According to r²SCAN-D4/SMD//B3LYP-D4 with no outer waters, the aqueous conversion of [Ge(C2H5O2)(OH)3] (tetrahedral, singlet, ligand bound by 1 alcohol O, protonated at alcohol O) to [Ge(C2H4O2)(OH)2] (tetrahedral, singlet, ligand bound by 2 alcohol O) (balanced by liquid water; ligand, in any protonation state: ethylene glycol) (remark: not checked against measurements) has a standard Gibbs energy change at 25 °C of 10.1 kJ/mol. According to ωB97M-V/SMD//B3LYP-D4 with 12 explicit outer waters and a learned potential's vibrations, the aqueous conversion of [FeCl2(OH)(H2O)]⁻ (tetrahedral, quintet) to [FeCl2(OH)(H2O)2]⁻ (trigonal bipyramidal, quintet) (balanced by liquid water) (remark: not checked against measurements; unsure by about 10 kJ/mol) has a standard Gibbs energy change at 25 °C of 2.0 kJ/mol.